[OFR2] V-Ti-Re compound V9Ti2Re [Cmmm] (remark: doubtful: it includes the strain energy of another functional's geometry): E_mix (ref. V3Re and V3Ti, both P4/mmm) = -1.307 meV/atom
[LDA] V-Ti-Re compound V9TiRe2 [Cmmm] (remark: doubtful: it includes the strain energy of another functional's geometry): E_mix (ref. V3Re and V3Ti, both P4/mmm) = -5.255 meV/atom